Calculated properties

VNbSc2O7 (No. 8) by PBEsol → cell volume per atom 13.2 A^3/atom